## Si(100)-(2×1) surface made up of H–Si–Si–OH dimers with all OH groups on one side of the row, band of the symmetric Si-O stretch of O bonded to two Si (mixed with the symmetric Si-C stretch of CH3 bonded to Si; one mode per cell) at the reacting site after the step O-H* + SiMe3(NMe2) → O-SiMe3* + HNMe2, 1.2 nm² cell
rev-vdW-DF2 results
remark: not checked against measurements; the product may have lower forms
infrared intensity (per cell, field normal to the surface): 0.2 km/mol

## α-alumina, Hf(Al)-Ga(Al) complex, charge 0, spin 1/2, about C3 symmetry, nucleus: Hf with 6 O at 2.04 to 2.09 Å, part of the defect, 2.67 Å from the atom with the most spin
PBEsol on HSE06 geometries results
remark: hardly checked against measurements for such a metal; this charge is never the stable one; the orbital term is left out, and may be large; the isotropic part lacks core polarization
isotropic ¹⁷⁷Hf hyperfine coupling a: 38.0 MHz
axial ¹⁷⁷Hf hyperfine coupling b (A∥ = a + 2b): 6.25 MHz

## gas-phase reaction AlCl2(Me-amd) → AlCl2 + Me-amd, Me-amd: N,N'-dimethylacetamidinato
a collision-limit estimate on CCSD(T)//PBE0-D3(BJ) results
remark: not checked against measurements; the program warned about an electronic state
log10 of an upper bound on the high-pressure rate constant in s⁻¹ (200 °C): -37.2
log10 of an upper bound on the high-pressure rate constant in s⁻¹ (300 °C): -27.1
log10 of an upper bound on the high-pressure rate constant in s⁻¹ (400 °C): -20.1

## HCOOH* → COOH* + H* on Ru(0001) precovered with 1.3 cod nm⁻², 1.59 nm² cell, cod: 1,5-cyclooctadiene
rev-vdW-DF2 results
remark: not checked against measurements
reaction energy (each species adsorbed separately): -0.98 eV

## the reaction N2O* → NO* + N* on Mo(110) precovered with 1.7 PhEt per nm², 1.75 nm² cell, PhEt: ethylbenzene
r2SCAN+rVV10//rev-vdW-DF2 results
remark: the same calculation in rev-vdW-DF2 missed its lab check on clean surfaces' barriers; it may split as it lands; the search may have missed a lower arrangement of the layer
activation barrier from the adsorbed reactant: 0.59 eV

## a-HfO2 surface at a coverage of 6.7 OH/nm², band of the Hf-O stretch of OH bonded to two Hf (one mode per cell) at the reacting site after the step O-H* + MoO2Cl2 → O-MoO2Cl* + HCl, 1.2 nm² cell
rev-vdW-DF2 results
remark: such values missed their lab check in r2SCAN+rVV10; one small patch, and a learned potential made the glass; the product may have lower forms; less sure, as it couples to atoms that were held
harmonic wavenumber: 505 cm-1

## the reaction MoH2(Cp)* → MoH2* + (Cp)* on Si-terminated Mo5Si3(110)
RPBE//rev-vdW-DF2 results
remark: this method puts whole depositions too far uphill
reaction energy (each species adsorbed separately): 2.30 eV

## amorphous InGaZnO_x (In/Ga/Zn molar ratio 3/2/1), Zn atom (bonded to 4 O; 2.44 Å from the defect) at interstitial H (charge +1; as a hydroxyl; nearest metals Ga at 2.4 Å, Zn at 2.4 Å, Zn at 2.6 Å, In at 2.6 Å and In at 2.7 Å)
HSE06 on r2SCAN geometries results
remark: such values missed their lab check; a learned potential made the glass; the sign means little, as η is near 1
quadrupole coupling C_Q of ⁶⁷Zn: -26.8 MHz

## interstitially incorporated Ni in amorphous ZrSiO4, charge 0, mean over cells' lowest sites
HSE06 on r2SCAN geometries results
remark: not checked against measurements; a learned potential made the glass
solution energy (against a free Ni atom): -1.88 eV

## cubic aluminum (Al) (space group Fm-3m), vacancy-mediated Ga diffusion, on Al's site, paired with a vacancy of Al
r2SCAN results
remark: this method missed its lab check on differences between solutes
activation energy of diffusion with equilibrium vacancies: 1.42 eV
activation energy of diffusion at a fixed vacancy concentration: 0.68 eV

## In-Ga-O in the amorphous phase (In:Ga at. ratio 1:2), O atom (bonded to 1 In and 3 Ga; to 2 In and 2 Ga without the defect; 3.79 Å from the defect) at an O vacancy (charge +2; the missing O was bonded to 2 In and 1 Ga; nearest metals In at 1.6 Å, Ga at 2.6 Å, In at 2.6 Å, Ga at 3.1 Å and Ga at 3.6 Å)
HSE06 on r2SCAN geometries results
remark: such values missed their lab check; a learned potential made the glass; includes a lasting rearrangement of the glass
quadrupole coupling C_Q of ¹⁷O: -3.47 MHz

## amorphous InGaZnO_x (In/Ga/Zn molar ratio 3/1/2), Zn atom (neighbours O at 1.96, 1.96 and 1.97 Å; H at 1.62 Å; nearest metal Ga at 2.91 Å; 1.62 Å from the defect) at an O vacancy holding two H (charge 0; as two H on metals; the missing O was bonded to 1 In and 2 Zn; nearest metals Zn at 2.0 Å, In at 2.0 Å, Zn at 2.3 Å, In at 3.2 Å and Ga at 3.5 Å)
LAK on r2SCAN geometries results
remark: such values missed their lab check; a learned potential made the glass
quadrupole coupling C_Q of ⁶⁷Zn: 24.7 MHz
field-gradient asymmetry η: 0.61

## the reaction CH2CHCH2* → CH2CHCH* + H* on Al/Ir-terminated IrAl(110) precovered with 3.9 Al per nm², 1.02 nm² cell
harmonic transition-state theory on rev-vdW-DF2 results
remark: this method missed its lab check on clean surfaces' barriers; the barrier may be too high, as the path starts above the reactants' lowest state
log10 of the forward rate constant in s⁻¹ (200 °C): 2.6
log10 of the forward rate constant in s⁻¹ (300 °C): 4.4
log10 of the forward rate constant in s⁻¹ (400 °C): 5.6
log10 of the backward rate constant in s⁻¹ (300 °C, per site at unit coverages): 1.5

## the transition state in the aqueous cleavage of the Mo-O bond of MoO2(OH)-OMoO2OH (a cluster model of MoO3) by acid hydrolysis with H3O⁺, 6 further explicit waters, etchant at 1 mol/L, hydrolysis; at this point: Mo-O breaks
B3LYP-D4/C-PCM results
Mo-O distance (bond to the leaving group): 2.614 Å
magnitude of the imaginary frequency: 77 cm-1

## extra Ir atom in amorphous SiO2 with one OH group per six Si, Fermi level at mid-gap
r2SCAN results
remark: not checked against measurements; the glass is a bond-switching model
most stable charge state: 0.00 e

## transition state for the gas-phase protolysis reaction Hf(NH2)I3 + NH3 → Hf(NH2)2I2 + HI, singlet path
ωB97X-D3(BJ) results
H-I distance (forming bond): 1.67 Å
H-I Mayer bond order (forming bond): 0.81